Simulation summary

GePo in P213
functional: HSE06 with spin-orbit coupling
HSE06 direct–fundamental gap difference including SOC: 0.24 eV
spin–orbit lowering of the HSE06 gap E_g: 0.44 eV